HSE06 predicts that orthorhombic Ge1 Li2 Mg1 S4 [Pmn2₁, orthorhombic] has a calculated electronic band gap of 3.86 eV.

r2SCAN predicts that monoclinic Ir3 Ni1 Ru1 [P2₁/m, monoclinic] has an E_f of 0.05 eV atom⁻¹.

r²SCAN+U gives tetragonal Cr1 O6 Sr2 W1 [I4/mmm, tetragonal] a mean Bader charge on strontium atoms of 1.64 e, a mean Bader charge on chromium atoms of 1.91 e, a mean Bader charge on tungsten atoms of 2.82 e and a mean Bader charge on oxygen atoms of -1.33 e.

r²SCAN+rVV10 predicts that rhombohedral As3 La8 S4 Se1 [R-3m, rhombohedral] has a position of the reflectivity dip of 700 nm and a reflectivity at the dip of 5 %.

r2SCAN predicts that monoclinic Ga1 Mg2 Pd8 [C2/m, monoclinic] has a color coordinate L* of 81, a CIE 1976 a* coordinate of 0.00, a b* value of 4 and a C* (CIELAB color) of 4.

r²SCAN+U+rVV10 gives monoclinic F5 O5 Te2 Ti2 [P2₁/m, monoclinic] a net spin magnetisation including spin-orbit coupling of 1.00 μB per formula unit.

r2SCAN predicts that Sc3Cu4Si2 [P-62m] has a Cu–Si nearest-neighbor distance of 2.46 Å, a shortest Cu–Cu distance of 2.51 Å and a Sc–Cu nearest-neighbor distance of 2.64 Å.

r2SCAN predicts that Pd4Cu2Ga [P1] has a mean Pd Bader volume of 15.6 Å^3, a mean Cu Bader volume of 11.5 Å^3 and a mean Ga Bader volume of 11.7 Å^3.

r2SCAN gives SrCu4SbP2 [P4/mmm] a Cu–P nearest-neighbor distance of 2.29 Å, a Cu–Sb nearest-neighbor distance of 2.68 Å and a Sr–P nearest-neighbor distance of 3.22 Å.

r2SCAN gives cubic Cl8 Hg1 Na6 [Fm-3m, cubic] a compression modulus of 23 GPa.

r2SCAN gives orthorhombic Cu3 Ga5 La2 [Ibam, orthorhombic] a small-sphere absorption in water over the 400–700 nm range of 17 μm²/μm³ and a small-sphere absorption in water over the 700–1350 nm range of 6.9 μm²/μm³.

r2SCAN gives tetragonal Cr1 Cu1 O3 S1 Sr2 [P4/nmm, tetragonal] a spacing between the uppermost valence band and the next one of like spin of 0.00 eV.